r²SCAN+rVV10 gives rubidium lutetium sulfide (Rb6LuS4) in P6_3mc a closest Lu–S contact distance of 2.53 Å and a closest Rb–S contact distance of 3.34 Å.
r2SCAN gives LaSc2 intermetallic in R-3m a shortest Sc–Sc distance of 3.20 Å and a shortest La–La distance of 3.45 Å.
r²SCAN+rVV10 predicts that rubidium cerium plutonium sulfide (Rb4CePu3S8) in R-3m has a hull distance of 0.0 meV/atom, an atomization energy per atom of 4.71 eV per atom and a calculated density of 5.32 g/cm^3.
r2SCAN gives copper nickel sulfide (CuNi6S8) in R-3 an average Bader volume of Cu of 15.5 Å³, an average Bader volume of Ni of 10.0 Å³ and an average Bader volume of S of 20.2 Å³.
r2SCAN gives MgZr3C in Pm-3m (remark: metallic, and in good metals electrons carry most of the heat) an electron thermal conductivity ke at 300 K (WF law) of 22 W/(m K), a Pugh ratio (K/G) of 1.40, a longitudinal speed of sound of 6.78 km/s, a shear sound velocity of 4.10 km/s, a mean sound velocity vm of 4.53 km/s, a θD of 502 K and a theoretical minimum κL of 1.2 W/(m K).
r2SCAN predicts that lanthanum zinc oxide (La3ZnO6) in Cmc2_1 has a net magnetization of 0.10 μ_B/atom.
r2SCAN gives cerium plutonium oxide (Ce3PuO8) in R-3m a magnitude of ms(Pu) with SOC of 3.44 μ_B.
r²SCAN+rVV10 predicts that Rb2HfBr4Cl2 in C2/m has an average volume per atom of 31.3 A^3/atom.